Calculated properties

transition-state theory on optB88-vdW//r2SCAN+rVV10 gives dicarbonyl(cyclopentadienyl)(ethyl)ruthenium adsorbed on a full inhibitor layer of acetylacetone (enol) (bound by Hacac + NH2* → C5H7O2* + NH3; 3.4 per nm²), less one molecule per cell, on non-crystalline Si3N4 with 4.3 surface NH2 and 4.3 surface NH per square nanometer (simulation cell cross-section 1.16 nm²) (remark: not checked against measurements; one patch of a glass that a learned potential made; the slab has a lower form; with estimated vibrations) an Arrhenius activation energy for molecular desorption (250 °C) of 1.03 eV, a log10 of the molecular desorption rate constant in s⁻¹ at 150 °C of 5.7, a log10 of the molecular desorption rate constant in s⁻¹ at 250 °C of 8.0 and a log10 of the molecular desorption rate constant in s⁻¹ at 350 °C of 9.6.
r2SCAN with semicore states predicts that an O atom (bonded to 2 In and 1 Ga at 1.84 to 2.17 Å) in amorphous In-Ga-Zn oxide (In:Ga:Zn = 4:1:1) (defect-free, quenched sample 2) (remark: such values missed their lab check; a learned potential made the glass) has a C_Q(¹⁷O) of -3.92 MHz.
r2SCAN+rVV10 gives an F atom (in F5W; bonded to W, and to Hf of the surface; F-W 2.10 Å, F-surface Hf 2.13 Å; one of 2 alike) of the adsorbed product of the step O-H* + WF6 → O-WF5* + HF on surface-hydroxylated m-HfO2(-111) (2.3 OH_t and 2.3 OH_br per nm²) (surface coverage 0.76 nm⁻²) (remark: the product may have lower forms) a height above the topmost non-hydrogen atom of the adsorbate-free surface of 0.3 Å.
ωB97X-D3(BJ) gives gaseous NbFCl⁺ (triplet, cation of: chlorofluoroniobium) a Hirshfeld atomic charge of Nb of 1.20 e, a Hirshfeld atomic charge of F of -0.16 e, a Hirshfeld atomic charge of Cl of -0.04 e, a Hirshfeld atomic spin population of niobium of 1.97, a Hirshfeld atomic spin population of fluorine of 0.01 and a Hirshfeld atomic spin population of chlorine of 0.03.
HSE06 predicts that HfO2 (polar orthorhombic Pca2₁) doped with Nd on 6.25% of the cation sublattice and charge-balanced by vacancies on 1.56% of O sites (no applied stress, random alloy modelled by one Hf30Nd2O63 SQS, single-domain, axis convention: 1 the longest axis, 3 parallel to P on the fluorite-referenced branch) (remark: not checked against measurements) has a stiffness coefficient C44 of 92 GPa, a stiffness coefficient C55 of 77 GPa and a stiffness coefficient C66 of 116 GPa.
r2SCAN + T-matrix and Boltzmann transport predicts that a substitutional platinum impurity at the zinc site in rhombohedral GaInZnO4 (space group R3m) (ordered structure, charge state +2, 2 unpaired electrons, phonon-carrier scattering neglected, defect concentration 1×10²⁰ cm⁻³, directionally averaged) (remark: this method missed its lab check on dopants that give free carriers; the defect's scattering is probably a little low; leaves out scattering by the defect's spin or reorientation; the real, disordered material conducts heat much less well; probably a little high, from the phonon mesh) has a reduction in lattice thermal conductivity at 300 K of 41 % and an excess thermal resistivity at 300 K of 28 m K/kW.
r2SCAN+rVV10 gives a surface Ru atom (bonded to O and 9 Ru, and to Cl of the adsorbate; 1.1 Å below the adsorbate-free surface's top heavy atom) beside intact adsorbed TiCl4 on Ru(0001)-p(2×2)-O (θ = 1/4, hcp sites) (surface coverage 0.99 nm⁻²) (remark: partly dissociated, with a bond stretched by over 18%; at best metastable, as a reacted form is lower; a bond of the surface opens) an interatomic distance between bonded Ru and O atoms of 2.02 Å, a shortest Ru–Ru bond of 2.55 Å, a longest Ru–Ru bond of 2.87 Å and a length of the Ru-Cl bond to the adsorbed species of 2.70 Å.
r2SCAN+rVV10 gives a C atom (bonded to 3 H and Si; one of 3 alike) of intact adsorbed SiMe3(NMe2) on bare Co(0001) slab (surface coverage 1.19 nm⁻²) a shortest C–H bond length of 1.09 Å, a maximum bond distance r_max(C–H) of 1.10 Å, an interatomic distance between bonded C and Si atoms of 1.86 Å and a height above the topmost non-hydrogen atom of the adsorbate-free surface of 3.2 Å.
RPBE gives a substitutional indium impurity at the cobalt site in cubic CoSi2 (space group Fm-3m) (remark: not checked against measurements) an E_f − E_f,min for In sites, Co-rich limit bounded by zero native defect formation energy of 1.57 eV, an E_f − E_f,min for In sites, Si-rich limit bounded by zero native defect formation energy of 0.21 eV and an E_f − E_f,min for In sites at mid-range chemical potentials of 0.89 eV.
optB88-vdW//r2SCAN+rVV10 predicts that the reaction O-H* + WCl5 → O-WCl4* + HCl at a full inhibitor layer of bis(dimethylamino)dimethylsilane (bound by SiMe2(NMe2)2 + H* → SiC4H12N* + C2H7N; 1.8 per nm²) on OH-terminated amorphous Al2O3 (7.2 OH nm⁻²) (simulation cell cross-section 1.11 nm²) (remark: not checked against measurements; one patch of a glass that a learned potential made; the slab has a lower form; the top may be a constrained point on the way into the layer) has a transition-state energy referenced to the reactants at infinite separation of -0.48 eV and a shift of the transition-state energy by the inhibitor, inhibited less uninhibited surface, each at its best site of 0.92 eV.
r2SCAN-D4//ωB97X-D3(BJ) gives the gas-phase ion-pair formation e⁻ + Hf(SiMe3)(OMe)3 → Hf(SiMe3)(OMe)2⁺ + OCH3⁻ + e⁻ (remark: not checked against measurements) a minimum energy thermochemically required for the reaction at 0 K of 9.52 eV.
r2SCAN ΔSCF on HSE06 geometries predicts that a Si atom (bonded to 4 Si at 2.35 to 2.36 Å; 6.4 Å into the Si from the Si/SiO2 interface at the channel's upper face) in a stack of HfO2/SiO2 on Si(110) (remark: atoms' shifts narrowly missed their lab check; one small model of the interface; the frozen core made Si's shifts 12% too large in test molecules) has a Si 2p binding energy shift relative to the average inside the Si layer of 0.00 eV.